Simulation summary

- dissociative electron capture by gaseous MoCl2(NH2) to give MoCl(NH2) + Cl⁻: ωB97M-V//ωB97X-D3(BJ) (remark: not checked against measurements) thermochemical reaction threshold ΔE(0 K) 0.63 eV
- gas-phase ion-pair formation e⁻ + HfF4(NMe3) → HfF3(NMe3)⁺ + F⁻ + e⁻: B2GP-PLYP-D3(BJ)//ωB97X-D3(BJ) (remark: not checked against measurements) thermochemical reaction threshold ΔE(0 K) 8.99 eV
- the gas-phase ion-pair formation e⁻ + ZrCl(OMe) → ZrCl⁺ + OCH3⁻ + e⁻: r2SCAN-D4//ωB97X-D3(BJ) (remark: not checked against measurements; a ground state's spin is unsure) thermochemical reaction threshold ΔE(0 K) 10.27 eV
- ionizing collision of an electron with a free RuI2(CO) molecule producing RuI(CO) + I⁺ + 2e: r2SCAN-D4//ωB97X-D3(BJ) (remark: not checked against measurements; includes a large, rough spin-orbit shift; a ground state's spin is unsure) thermochemical reaction threshold ΔE(0 K) 13.10 eV
- gas-phase dissociative electron attachment e⁻ + AlH2(NEtMe2) → AlH(NEtMe2)⁻ (as loosely held pieces) + H: CCSD(T)//ωB97X-D3(BJ) (remark: not checked against measurements) thermochemical reaction threshold ΔE(0 K) 2.85 eV
- ionizing collision of an electron with a free CFClBr molecule producing CFBr + Cl⁺ + 2e: CCSD(T)//ωB97X-D3(BJ) (remark: not checked against measurements) thermochemical reaction threshold ΔE(0 K) 15.39 eV
- gas-phase ion-pair formation e⁻ + AlMe(O2CH) → AlMe⁺ + O2CH⁻ + e⁻: PBE0-D3(BJ)//ωB97X-D3(BJ) (remark: not checked against measurements) thermochemical reaction threshold ΔE(0 K) 8.48 eV
- gas-phase dissociative ionization e⁻ + IrMeF2 → IrMeF + F⁺ + 2 e⁻: B2GP-PLYP-D3(BJ)//ωB97X-D3(BJ) (remark: not checked against measurements; a ground state's spin is unsure) thermochemical reaction threshold ΔE(0 K) 21.86 eV